{"compound": "Tm3Co2Ge4", "space_group": "C2/m", "method": "r2SCAN", "elastic constant (C44) [GPa]": 56.4, "elastic constant (C55) [GPa]": 53.5, "elastic constant (C66) [GPa]": 83.1, "elastic constant (C15) [GPa]": 5.5, "elastic constant (C25) [GPa]": 12.1, "elastic constant (C35) [GPa]": -19.0}
{"compound": "L10 NiPt", "space_group": "P4/mmm", "method": "r2SCAN", "plasma frequency [eV]": 7.15, "rms Fermi velocity [×10⁵ m/s]": 5.01, "resistivity times mean free path [×10⁻¹⁶ Ω m²]": 5.75, "lowest plasma frequency [eV]": 6.72, "highest plasma frequency [eV]": 7.36, "resistivity times mean free path along best axis [×10⁻¹⁶ Ω m²]": 5.51}